| crystal | symmetry | theory | result |
|---|---|---|---|
| Sr2GaSi2 | C2/m | DFT (r2SCAN) | main component Vzz of the EFG tensor at Ga 2.99 ×10²¹ V/m²; ηQ(Ga) 0.59; magnitude of e²qQ/h at the Ga site 12.4 MHz; highest nuclear quadrupole resonance frequency of gallium 6.54 MHz |
| Y6PTe3Se2 | #12 | r²SCAN+rVV10 | main component Vzz of the EFG tensor at P 0.11 ×10²¹ V/m²; ηQ(P) 0.92; main component Vzz of the EFG tensor at Se -1.27 ×10²¹ V/m²; ηQ(Se) 0.18 |